DFT results

interstitial H near the interface of SiO2 on relaxed Si0.25Ge0.75(001), distance from interface 2 1.8 Å into Si₀.₂₅Ge₀.₇₅, charge +1 structure bonded to 1 Ge + 1 Si, charge -1 structure bonded to 1 Si by DFT-HSE06 (remark: one site in one model; a metastable level; this method missed its lab check) -> defect transition level (+1/0) above EV of Si₀.₂₅Ge₀.₇₅ 0.23 eV, depth of the (+1/0) level below the Si₀.₂₅Ge₀.₇₅ conduction band minimum 0.60 eV, ε(+1/0) − E_VBM, a-SiO₂ 4.61 eV, Ec − E(+1/0), amorphous SiO₂ 2.86 eV, defect transition level (0/-1) above EV of Si₀.₂₅Ge₀.₇₅ 0.09 eV, depth of the (0/-1) level below the Si₀.₂₅Ge₀.₇₅ conduction band minimum 0.74 eV